Task: estimate the HSE06 result for Si on Al's site next to Si on Al's site in α-Al2O3 in R-3c (charge -1, spin 1/2, about C3 symmetry, nucleus: Al with 6 O at 1.84 to 2.01 Å, 4.37 Å from the atom with the most spin, mean of 3 alike) (remark: this charge is never the stable one; the isotropic part lacks core polarization).
Answer: aluminum-27 A-tensor principal value closest to zero 7.30 MHz, ²⁷Al principal hyperfine constant Aii (middle in magnitude) 7.52 MHz and largest-magnitude principal component of A(²⁷Al) 9.39 MHz

Task: estimate the HSE06 result for the Si-Be pair (SiAl–BeAl) in wurtzite AlN in P63mc (charge +1, spin 1/2, about Cs symmetry, nucleus: Al with 4 N at 1.87 to 1.90 Å, 1.89 Å from the atom with the most spin, mean of 2 alike) (remark: the isotropic part lacks core polarization).
Answer: aluminum-27 A-tensor principal value closest to zero -25.3 MHz, ²⁷Al principal hyperfine constant Aii (middle in magnitude) -28.0 MHz and largest-magnitude principal component of A(²⁷Al) -28.7 MHz